DFT results

## SiHF adsorbed on Si-terminated hexagonal MoSi2(10-11)
rev-vdW-DF2 results
remark: this method missed its lab check
formation energy (against HF(g), SiH4(g) and H2(g)): -1.94 eV

## F on O's site in amorphous In-Zn oxide (In:Zn = 1:2), at an O site originally bonded to Zn at 2.02 Å, In at 2.09 Å, In at 2.13 Å, Zn at 2.22 Å, Fermi level at the conduction band minimum, against ½F2 and ½O2
HSE06 results
remark: a learned potential made the glass; not checked against measurements; one site in one model; may include the glass's own relaxation
formation energy (charge +1): -0.70 eV

## CH3N(CH2)CH2CH2N(CH3)CH3 on the Si-terminated (111) surface of CoSi2
RPBE//rev-vdW-DF2 results
remark: the same calculation in rev-vdW-DF2 missed its lab check
formation energy (against CH4(g), NH3(g) and H2(g)): 7.88 eV

## cyclo[C(CH(CH3)2)CH2CH2CH(CH3)CH2CH2] adsorbed on Ru(0001)
optB88-vdW//rev-vdW-DF2 results
remark: the same calculation in rev-vdW-DF2 missed its lab check; some starts fell apart, so it may be short-lived
formation energy (against CH4(g) and H2(g)): 5.92 eV

## CO-precovered Mo(110) (8.9 CO per nm²) with adsorbed Mo(CO)2, periodic surface cell of 1.12 square nanometres
r²SCAN+rVV10//rev-vdW-DF2 results
remark: the same calculation in rev-vdW-DF2 missed its lab check on clean surfaces; an adsorbed state may be short-lived
formation energy (against Mo(s), CH4(g), H2O(g) and H2(g)): 3.37 eV
change in adsorption energy from the clean surface (positive if weaker): 1.09 eV

## O_i defect in amorphous In-Ga-Zn oxide, cation ratio In:Ga:Zn = 1:4:1, at a site where it rests at charge 0 as a peroxide ion, with O bonded to Ga at 2.06 Å, In at 2.26 Å, Zn at 2.29 Å, and O bonded to Ga at 1.97 Å, In at 2.17 Å, Fermi level at the conduction band minimum, against ½O2
HSE06 (relaxed in HSE06) results
remark: a learned potential made the glass; not checked against measurements, and a related check on crystals missed; one site in one model
formation energy (charge 0): 1.13 eV
formation energy (charge -1): 0.62 eV
formation energy (charge -2): -1.19 eV

## self-trapped holes (a peroxide at charge +2) in amorphous Ga2O3, on atoms within a few Å of an O site at the top of the valence band, originally bonded to Ga at 1.76 Å, Ga at 1.83 Å, Fermi level at the conduction band minimum, against the perfect film
DD-PBE0 results
remark: a learned potential made the glass; not checked against measurements, and a related check on crystals missed; one site in one model
formation energy (charge +2): 5.52 eV

## V_O near the Al2O3/GaN(0001) interface, depth 4.7 Å in a-Al2O3 from interface 2 with the N face (000-1) of GaN, site with 3 Al neighbours, E_F = E_V(GaN), referenced to isolated O2 molecules
HSE06 results
remark: one site in one model; includes a wider rearrangement of the stack; a lower structure may be missing; not checked against measurements
formation energy (charge +2): 0.49 eV

## an O vacancy near the interface of amorphous ZrO2 on amorphous Al2O3, 5.2 Å into the amorphous Al2O3 from interface 2, at a site bonded to 3 Al, Fermi level at the VBM of amorphous ZrO2, against O2 molecules
HISS results
remark: one site in one model; a lower structure may be missing; not checked against measurements
formation energy (charge +2): -2.31 eV

## interstitial H near the interface of amorphous Al2O3 on amorphous In3GaZn2O8, 5.8 Å into the amorphous Al2O3 from interface 1, bonded to 1 O at charge +1, bonded to 2 Al at charge -1, Fermi level at the VBM of amorphous In3GaZn2O8, against H2 molecules
HSE06 results
remark: one site in one model; not checked against measurements
formation energy (charge 0): 2.58 eV

## gallium substituting for aluminum near the interface of amorphous Al2O3 on amorphous InGaZn4O7, 0.1 Å into the amorphous InGaZn4O7 from interface 1, at a site bonded to 5 O, Fermi level at the VBM of amorphous InGaZn4O7, against α-Ga and fcc Al
HISS results
remark: one site in one model; a hybrid's energy for a metal is a doubtful reference; not checked against measurements
formation energy (charge 0): 2.91 eV

## Cl_i defect in amorphous In-Ga-Zn oxide, cation ratio In:Ga:Zn = 1:3:6, for E_F at the CB minimum and ½Cl2 as the reservoir, at the position where Cl settles at charge -1 as chloride, with bond distances of 2.49 Å to Ga and of 2.53 and 2.70 Å to Zn
DD-PBE0 results
remark: a learned potential made the glass; not checked against measurements; one site in one model
formation energy (charge -1): -1.46 eV

## one added water molecule (whole or as two hydroxyls) in amorphous In-Ga oxide (In:Ga = 1:2), at a site beside a void where it rests at charge 0 as two hydroxyls, with O bonded to Ga at 1.97 Å, In at 2.20 Å, In at 2.64 Å, and O bonded to Ga at 1.90 Å, Ga at 1.97 Å, Fermi level at the conduction band minimum, against water vapour
DD-PBE0 results
remark: a learned potential made the glass; not checked against measurements, and a related check on crystals missed; without dispersion; one site in one model
formation energy (charge 0): -0.85 eV

## Ir(CH2CHCH2)(CH2CCH2)_ads on iridium (211)
RPBE//rev-vdW-DF2 results
remark: the same calculation in rev-vdW-DF2 missed its lab check
formation energy (against Ir(s), CH4(g) and H2(g)): 5.61 eV

## BN(C(CH3)(NCH3))(CH3) adsorbed on Cu(111)
r²SCAN+rVV10//rev-vdW-DF2 results
remark: the same calculation in rev-vdW-DF2 missed its lab check
formation energy (against BH3(g), NH3(g), CH4(g) and H2(g)): 3.11 eV

## Cl_O defect in amorphous InGaZnO4, O site coordinated by one Zn (1.97 Å), one Ga (2.01 Å) and two In (2.11, 2.54 Å) in the pristine host, Fermi level at CBM, relative to ½Cl2 and ½O2
r²SCAN results
remark: a learned potential made the glass; not checked against measurements; one site in one model; in a larger cell the conduction band may take its electrons; includes a lasting rearrangement of the glass
formation energy (charge -1): 3.23 eV

## interstitial H near the interface of amorphous HfO2 on amorphous InGaZnO4, 5.4 Å into the amorphous InGaZnO4 from interface 2, bonded to 1 O at charge +1, bonded to 1 O at charge -1, Fermi level at the VBM of amorphous InGaZnO4, against H2 molecules
HSE06 results
remark: one site in one model; its depth differs with its charge; not checked against measurements
formation energy (charge +1): -3.58 eV

## CH2N on the Si-terminated (111) surface of NiSi2
optB88-vdW//rev-vdW-DF2 results
remark: the same calculation in rev-vdW-DF2 missed its lab check
formation energy (against CH4(g), NH3(g) and H2(g)): 1.45 eV

## N-doped amorphous Ga-Zn-O (one N_O, Ga:Zn = 1:5), O site with original O–Zn bond lengths of 1.90, 1.95, 1.99 and 2.06 Å, E_F at the CBM, referenced to ½N2 and ½O2
r²SCAN results
remark: a learned potential made the glass; not checked against measurements, and a related check on crystals missed; one site in one model
formation energy (charge -1): 3.79 eV

## P2 on the Al-terminated (110) surface of Al3Ti
optB88-vdW//rev-vdW-DF2 results
remark: the same calculation in rev-vdW-DF2 missed its lab check
formation energy (against PH3(g) and H2(g)): -2.07 eV

## Al(CH3CH(CH2)CH3)(CH3CH(CH3)O) adsorbed on Al-terminated γ-TiAl(110)
rev-vdW-DF2 results
remark: this method missed its lab check
formation energy (against Al(s), CH4(g), H2O(g) and H2(g)): 1.92 eV

## CH3CH2CH(ads) on IrSi(011) (b < a < c setting) with outermost Si layer
r²SCAN+rVV10//rev-vdW-DF2 results
remark: the same calculation in rev-vdW-DF2 missed its lab check
formation energy (against CH4(g) and H2(g)): 1.81 eV

## SiICH2CHCH2 on Si-terminated RhSi(011) in the MnP structure, indexed with b < a < c
RPBE//rev-vdW-DF2 results
remark: the same calculation in rev-vdW-DF2 missed its lab check
formation energy (against CH4(g), SiH4(g), HI(g) and H2(g)): 1.90 eV

## Cl on O's site in amorphous Ga-Zn oxide (Ga:Zn = 5:1), at an O site originally bonded to Ga at 1.90 Å, Ga at 1.92 Å, Zn at 2.01 Å, Zn at 2.12 Å, Fermi level at the conduction band minimum, against ½Cl2 and ½O2
r²SCAN results
remark: a learned potential made the glass; not checked against measurements; one site in one model
formation energy (charge +1): 2.99 eV
formation energy (charge -1): 3.79 eV

## interstitial O in amorphous In-Zn-O with an In/Zn atomic ratio of 2/1, at a site where it rests at charge 0 as a peroxide ion, with O bonded to In at 2.22 Å, In at 2.25 Å, and O bonded to In at 2.22 Å, In at 2.31 Å, Zn at 2.40 Å, Fermi level at the conduction band minimum, against ½O2
HSE06 results
remark: a learned potential made the glass; not checked against measurements, and a related check on crystals missed; a single hole may be bound too weakly; one site in one model
formation energy (charge -1): 0.57 eV

## Si vacancy near the interface of SiO2 on the (0001) and (000-1) faces of 4H-SiC, 0.7 Å into the 4H-SiC from interface 1, the Si face, (0001), of 4H-SiC against SiO2, at a site bonded to 3 C + 1 O, Fermi level at the VBM of 4H-SiC, against Si
HSE06 results
remark: one site in one model; the defect moves or rebonds away from this site; includes a wider rearrangement of the stack; not checked against measurements
formation energy (charge +2): 3.73 eV
formation energy (charge +1): 4.91 eV
formation energy (charge 0): 7.13 eV

## interstitial H near the interface of SiO2 on Si(110), 0.0 Å into the Si from interface 2, bonded to 1 O at charge +1, bonded to 1 Si at charge -1, Fermi level at the VBM of Si, against H2 molecules
HISS results
remark: one site in one model; not checked against measurements
formation energy (charge -1): 2.47 eV

## CH3C on the Sc/Si-terminated ScSi(010) surface (c < a < b setting)
r²SCAN+rVV10//rev-vdW-DF2 results
remark: the same calculation in rev-vdW-DF2 missed its lab check
formation energy (against CH4(g) and H2(g)): 2.20 eV

## F_O in amorphous In-Ga-Zn-O (In:Ga:Zn = 3:2:1), parent site O, CN = 4: Ga 1.97 Å, In 2.12 Å, In 2.19 Å, In 2.22 Å, Fermi level: CBM, references: ½F2, ½O2
r²SCAN results
remark: a learned potential made the glass; not checked against measurements; one site in one model; in a larger cell the conduction band may take its electrons
formation energy (charge -1): 1.75 eV

## NH on the Al/Ni-terminated (110) surface of NiAl
rev-vdW-DF2 results
remark: this method missed its lab check
formation energy (against NH3(g) and H2(g)): -0.32 eV

## CHCCHC adsorbed on Al-terminated θ-CuAl2(001)
RPBE//rev-vdW-DF2 results
remark: the same calculation in rev-vdW-DF2 missed its lab check; the surface itself rearranges
formation energy (against CH4(g) and H2(g)): 6.86 eV

## interstitial Cl in amorphous In-Ga oxide (In:Ga = 3:1), mean over sites, Fermi level at the conduction band minimum, against ½Cl2
HSE06 results
remark: a learned potential made the glass; not checked against measurements
formation energy (charge -1): 0.11 eV